Compound  Case  Theory  Ru-N distance in the transition state (breaking bond) [Å]  Magnitude of the transition state's imaginary frequency (rigid slab) [cm-1]  Net Bader charge on the adsorbate in the transition state [e]  Zero-point correction to the forward barrier [eV]
reaction Ru(Me-amd)(CO)* → Ru(CO)* + Me-amd* on Ru/Si-terminated CsCl-type RuSi(110)  Me-amd: N,N'-dimethylacetamidinate  rev-vdW-DF2  3.05  105  -1.13  -0.01
the reaction Ru(Me-amd)2(CO)2* → Ru(Me-amd)(CO)2* + Me-amd* on Ru(10-15)  Me-amd: N,N'-dimethylacetamidinate  rev-vdW-DF2  2.56  31  -1.00  -0.01